[revPBE+D3] hcp Ho in P63/mmc (remark: 4f moments left out): Ho spin moment = 0.00 μB [experiment: ordered moment 9.5 μB (hexagonal, for Ho, neutron diffraction)]